Simulation summary

According to AM05, LaPt₂Si₂Zn (P-3m1, #164) has a theoretical band gap of 0.00 eV.
At the vdW-DF2 level, Al₂BGaN₄ (I-42m, #121) shows a theoretical band gap of 3.31 eV.
At the B3PW91 level, BeS₂Se₂Zn₃ (Cmm2, #35) shows a theoretical band gap of 3.56 eV.
At the DFT-HSE06 level, ordered Hf₀.₂₅Zr₀.₅Ti₀.₂₅O₂ (P-42m, #111) shows a theoretical band gap of 5.17 eV.
According to GW (G0W0 from PBEsol), CdO₆SiY₂ (R-3, #148) has a theoretical band gap of 5.14 eV.
According to BEEF-vdW, hexagonal Laves phase Al₂Zr has a theoretical band gap of 0.00 eV. In experiments on Al2Zr (P63/mmc), the band gap is 0 eV (a metal, no gap).
According to DFT-r2SCAN, Ag₂IrMg₆ (P-3m1, #164) (lattice parameters set to Mg₆IrRh₂ values) has a theoretical band gap of 0.00 eV.
At the DFT-HSE06 level, In₂O₅Sr₂ (I-42m, #121) shows a theoretical band gap of 2.99 eV.